Calculated properties

r²SCAN+rVV10//rev-vdW-DF2 gives atomic carbon adsorbed as a layer on Al-terminated Ni2Al3(10-11) (lateral cell area: 1.21 nm²) (remark: not checked against measurements) a mean formation energy per adsorbate (0.8 per nm², against CH4(g) and H2(g)) of 1.06 eV and a mean formation energy per adsorbate (4.1 per nm², against CH4(g) and H2(g)) of 1.55 eV.

RPBE//rev-vdW-DF2 gives an adlayer of atomic Al on Al/Cu-terminated θ-CuAl2(101) (lateral cell area: 1.41 nm²) (remark: not checked against measurements) a mean formation energy per adsorbate (0.7 per nm², against Al(s)) of 0.04 eV, a mean formation energy per adsorbate (2.1 per nm², against Al(s)) of -0.05 eV, a mean formation energy per adsorbate (4.3 per nm², against Al(s)) of -0.06 eV, a mean formation energy per adsorbate (12.8 per nm², against Al(s)) of -0.05 eV and a mean formation energy per adsorbate (14.9 per nm², against Al(s)) of -0.01 eV.